First-principles data

Compound, Space group, System, Functional, Remark, Result
Ca1 Cu2 Ge1, "P6_3/mmc, No. 194", "neutral interstitial Cu, simulation box of 32 atoms", r²SCAN, -, electronic density of states near the Fermi level (within about 0.4 eV) 0.294 states/eV per atom
In1 Mg1 Sc3 (001) surface, "Cmcm, No. 63", slab thickness = 9.3 Å, r²SCAN, -, average nearest-neighbor distance 3.045 Å; slab thickness d between the centres of the outermost atoms 7.319 Å; shortest interatomic distance 3.005 Å
SrSnO3, Imma, "Fe substituting for Sn, 1 in 6", WC, -, calculated occupied-unoccupied gap 0.000 eV
Sc4InAlN6, P3m1, -, GGA-PBEsol, -, calculated maximum gap around the Fermi energy 0.554 eV; calculated occupied-unoccupied gap 0.554 eV
Br4 Cl2 K2 Nb1, "C2/m, No. 12", -, GGA-PBEsol, -, atomic volume 29.1 A^3/atom
Cu2 Mg1 Pd3, -, "(10-10)-cut slab, film thickness ~7 Å, {211}-oriented with respect to the parent cubic axes", DFT-LDA, -, electronic density of states near the Fermi level (within about 0.2 eV) 0.310 states/eV per atom
CuI2Br, P21/m, -, GGA-PBEsol, -, bulk modulus 17 GPa
Ag2 Pd1 Sc3, "P4/mmm, No. 123", -, vdW-DF-C09, -, electronic density of states near the Fermi level (within about 0.2 eV) 0.824 states/eV per atom
Ge1 Si2 Y6 Zn3, "C2/m, No. 12", -, HSE, -, atomic volume 22.1 A^3/atom
VHfTaC3, P3m1, "neutral V vacancy (site 1 of 2), 48-atom cell", GGA-PBEsol, -, electronic density of states near the Fermi level (within about 0.4 eV) 0.329 states/eV per atom
Ru1 Ta1 V2 (110) surface, "F-43m, No. 216", slab thickness = 8.6 Å, HSE, -, work function φ 4.70 eV
K3TiNb2O9, P-3m1, -, HSEsol, -, electronic density of states near the Fermi level (within about 0.4 eV) 0.321 states/eV per atom
Al12 Mn1, "Im-3, No. 204", "Ru-for-Mn substitution, 1 out of 4", r2SCAN-L, -, electronic density of states near the Fermi level (within about 0.4 eV) 0.285 states/eV per atom
La3 Pt2 Si4, "C2/m, No. 12", -, GGA-PBEsol, -, softest optical mode frequency at q = 0 (negative if unstable) 64.21 cm-1
Ta2RuPt, I4/mmm, "Fe substituting for Ru, 1 in 8", r2SCAN+rVV10, -, substitution energy 1.26 eV
SnGe2Se2Te, Cmc21, "(110) surface, 17.1 Å film", HSE, -, CBM depth below vacuum 3.48 eV
La3 Pd2 Sn4, "C2/m, No. 12", -, PET-OMat-S (machine-learned potential), -, VRH shear modulus G 21.42 GPa; VRH-averaged elastic modulus E 57.90 GPa; isotropic Poisson ratio (VRH) 0.351; isotropic aggregate VP 3.505 km/s; polycrystalline transverse sound velocity 1.677 km/s; ΘD (elastic) 187.7 K
zinc-blende MgSe, "F-43m, No. 216", "Ti-for-Mg substitution, 1 out of 27", HSE, -, substitution energy 0.86 eV
KTlCl2, R-3m, "neutral K vacancy, 28-atom cell, from the pure elements", DFT-LDA, doubtful: it includes the strain energy of another functional's geometry, ΔEf 4.65 eV
As3 Ga2 In1, "C222_1, No. 20", -, r²SCAN, -, calculated energy gap 0.55 eV
ordered Mg3In0.75Ga0.25, "P4/mmm, No. 123", -, HISS, -, electronic density of states near the Fermi level (within about 0.4 eV) 0.342 states/eV per atom
Br1 Rh1 Te1, -, two-dimensional (2D) nanosheet, HISS, -, CBM depth below vacuum 5.06 eV
Mo1 Re1 Se6 Ta1, "Cm, No. 8", "two-dimensional (2D) nanosheet, 3 ML", optB88-vdW, doubtful, CBM depth below vacuum 4.40 eV
Bi1 Cu1 S3 Sr1, "Cmcm, No. 63", "neutral Bi-site vacancy, simulation box of 36 atoms", HSE, -, calculated maximum gap around the Fermi energy 1.455 eV; calculated occupied-unoccupied gap 0.176 eV; net magnetic moment of the simulation cell (spin only) 3 μB; largest single-site spin moment (m_max) 0.327 μB